Simulation summary

Q: What does LDA give for the (11-20) face of ordered ScSe$_{0.5}$S$_{0.5}$ [P6$_{3}$/mmc] (3.7 Å thick layer)?
A: The theoretical band gap is 0.00 eV.

Task: estimate the r2SCAN result for In on the Pb site in Zr$_{5}$Pb$_{3}$Sb [P6$_{3}$/mcm] (1 in every 12 substituted).
Answer: lattice constant a 8.902 Å, cell parameter along the c axis 6.053 Å, average nearest-neighbor distance at the 9-coordinate dopant site 3.105 Å and relative change in volume per atom -0.148 %

Task: estimate the r²SCAN+rVV10 result for the (010) face of ordered Sc$_{0.5}$Ga$_{0.5}$N [C2/m] (4.6 Å thick layer) (remark: doubtful: the cell's symmetry or starting geometry may have kept it from a lower structure).
Answer: work function φ 3.95 eV

Q: What does r2SCAN give for a neutral Fe vacancy in Sr3NbFe2O9 [P-3m1] (45-atom cell) (remark: doubtful)?
A: The degree of spin polarisation around E$_{F}$ is 41.85 %.

Q: What does PET-OMat-S (machine-learned potential) give for Rh$_{4}$Ni [C2/m]?
A: The volume per atom is 13.5 Å3/atom.

Task: estimate the TASK result for Ag substituting for Zn (next to 4 Ca and 4 La) in CaLa2Zn3 [P4/mmm] (1 in 12).
Answer: average DOS within approximately ±0.4 eV of the Fermi level 0.666 states/eV per atom

Task: estimate the PBEsol+D3(BJ) result for Tl on the Hg site in Mg$_{3}$HgZn$_{2}$Te$_{6}$ [P3m1] (1 in every 4 substituted) (remark: doubtful: it includes the strain energy of another functional's geometry).
Answer: ΔE$_{sub}$ 0.56 eV

Q: What does MS0 give for ordered Zr$_{0.375}$Ti$_{0.625}$N [R-3m]?
A: The average DOS within approximately ±0.4 eV of the Fermi level is 0.379 states/eV per atom.

Task: estimate the PBEsol result for Cu on the Pt site in LiBa$_{2}$PtO$_{6}$ [Fm-3m] (1 in every 4 substituted).
Answer: average DOS within approximately ±0.4 eV of the Fermi level 0.814 states/eV per atom

Task: estimate the r2SCAN result for the (010) face of high-pressure orthorhombic FeP$_{4}$ (10.1 Å thick layer).
Answer: theoretical lowest direct bandgap 0.450 eV
In experiments on bulk FeP4 (monoclinic, P21/c), the band gap is 0.32 eV (300 K, thermal gap, twice the resistivity activation energy, resistivity vs temperature).

Q: What does PET-OMat-S (machine-learned potential) give for Ca on the Ba site in Ba$_{6}$HfO$_{8}$ [Fm-3m] (1 in every 12 substituted)?
A: The ΔE$_{sub}$ is -0.39 eV.

Task: estimate the r2SCAN result for Rh on the Pt site in Pt$_{2}$Si [I4/mmm] (1 in every 16 substituted) (remark: doubtful: the cell's symmetry or starting geometry may have kept it from a lower structure).
Answer: lattice constant a 4.035 Å and cell parameter along the c axis 5.642 Å